Calculated properties

With r2SCAN+SOC, we obtain for cubic FeRhCoSi [F-43m] (-2% strain applied along the [001] axis) a magnetization M of 1.39 μB per atom.
With WC, we obtain for hexagonal La2CdCuSi2 [P-6m2] a ΔHf of -0.54 eV per atom.
Calculations on triclinic iron tetranitride [P-1] (-2% isotropic strain within the (001) plane) with PBEsol yield a volume of 7.0 A^3/atom.
With PBEsol, we obtain for tetragonal CuPt4 [I4/m] a ΔHf of -0.07 eV per atom.
With r²SCAN, we obtain for tetragonal Sr2MnSeO6 [I4/m] (keeping the Sr2MnTeO6 lattice) (remark: without LO-TO splitting) a highest phonon wavenumber at q = 0 (without LO–TO splitting) of 511 cm^-1.
With LDA, we obtain for Cu2ZnI4 [P-42m] a bulk modulus of 33 GPa.
With mTASK, we obtain for In3GaSe3S [R3m] (+4.5% shear strain between [1-100] and [0001]) a calculated lowest direct band-gap energy E_dir of 1.744 eV.
With GFN1-xTB (tight binding), we obtain for monoclinic Ga8P3As4Sb [Pm] a Debye temperature ΘD from the average sound velocity of 299.4 K.
With HISS, we obtain for trigonal In2Ga4PSb5 [P3m1] an electron effective mass m* of 0.11 m0.
With HSE12s, we obtain for monoclinic AlInNb2O8 [Cm] a calculated band-gap energy of 5.02 eV.
Calculations on tetragonal ordered Zr0.25Ti0.75Ag [P4mm] with PBEsol yield a ΔHf of -0.08 eV per atom.
Calculations on rhombohedral Ti3Mo3Au2 [R32] with HSE06 (remark: doubtful: it includes the strain energy of another functional's geometry) yield a ΔHf of -0.14 eV per atom.